Computed values

## W2NiP3 (C2/m), (20-1) surface, ending in P over W
r2SCAN results
electron work function: 5.18 eV

## orthorhombic Ti₂ZnB₂ (Cmmm), (001) facet, terminated by 2 Ti, with ZnB₂ beneath
r2SCAN results
electron work function: 4.09 eV